First-principles data

Formula; Symmetry; Method; Result
silver molybdenum telluride (AgMo₆Te₆); C2/m; r²SCAN+rVV10; "density 7.38 g/cm³; energy above competing phases -8 meV/atom; cohesive energy 4.41 eV/atom; states at Fermi level 0.28 per eV per atom"
NaSbO₂(OH)₂; P2₁/c; r²SCAN+rVV10; volume 10 Å³/atom